Computed values

potassium zinc hydride (K₂ZnH₄) (Pnma), neutral Zn vacancy, μ_Zn at the Zn-rich limit by r2SCAN => energy of formation 1.90 eV